Compound  Case  Method  Remark  min E_seg vs. substitutional solute in bulk RuAl (E_seg < 0: segregation favored) [eV]
W substituting for Al at the Σ3 (111)[1-10] symmetric tilt grain boundary in CsCl-type RuAl  one solute atom per 0.62 nm²  RPBE  not checked against measurements  0.60